DFT results

Crystal	Symmetry	System	Functional	Remark	Result
TaW8	I4/mmm	-	r2SCAN+rVV10	-	net spin moment 0.00 μ_B/atom
hexagonal MnFe₆Ge	P6̄m2, hexagonal	-	r2SCAN	-	max. atomic moment 3.90 μ_B; saturation magnetic polarisation J_s 1.24 T; absolute DOS spin polarization at E_F 7 %; energetic preference for ferromagnetism over the lowest-lying alternative ordering -39 meV per magnetic atom
Cu3TaSe2S2	Cmm2	-	HSE06+D3	-	net spin moment 0.00 μ_B/atom
MoSeS	P-3m1	F on S's site	the study of a defect in HSE06 (with r2SCAN+rVV10's lattice and size correction)	-	donor ionisation energy E_C − E_D calculated with HSE06 0.83 eV; distance of the deepest charge transition level from the closer band edge, calculated with HSE06 0.49 eV
hexagonal La₂In(213̄0)	P6̄m2, hexagonal	-	r2SCAN	-	surface energy per unit area 0.84 J m⁻²
monoclinic TiNb₅C₄(100)	C2/m, monoclinic	-	RPBE	-	DFT-RPBE adsorption energy E_ads of H -0.94 eV; OH adsorption energy using the revised PBE functional of Hammer, Hansen and Nørskov -1.68 eV; E_ads(H) − E_ads(OH) (RPBE) 0.74 eV
tetragonal Bi₂OS₂	P4/nmm, tetragonal	-	r2SCAN+D4	-	bulk elastic modulus 70 GPa
orthorhombic NaSmGeO₄	Pnma, orthorhombic	-	HSE06	4f levels left out	computed energy gap 5.35 eV